Calculated properties

DD-PBE0 on HSE06 geometries predicts that hafnium-site copper in ordered Hf0.5Zr0.5O2 (space group Pc) (polar orthorhombic phase, Hf and Zr in alternate (001) planes, charge -1, spin 1, about C1 symmetry, nucleus: Zr with 7 O at 2.04 to 2.28 Å, 3.5 Å from the atom with the most spin) has a local spin population from Voronoi analysis of 0.004 electrons.